Ba7SnAs16S32 [P1]
functional: HSEsol
heat of formation: -0.7 eV/atom

Cu2BaTe2 [Pnma, #62]
functional: r2SCAN
heat of formation: -0.9 eV/atom

MoCrF6 [R-3, #148]
functional: r2SCAN+U
heat of formation: -2.9 eV/atom

Cd4Te3Se [I-42m, #121]
functional: r2SCAN+rVV10
heat of formation: -0.6 eV/atom

V2BiYO8 [I-4m2, #119]
functional: HSE06
heat of formation: -2.6 eV/atom

pyrite-type PdAs2
functional: r2SCAN
heat of formation: -0.3 eV/atom

Lu2SrO4 [Cmcm, #63]
functional: r2SCAN
heat of formation: -3.6 eV/atom

TaCsS3 [P6_3mc, #186]
functional: r2SCAN+rVV10
heat of formation: -1.4 eV/atom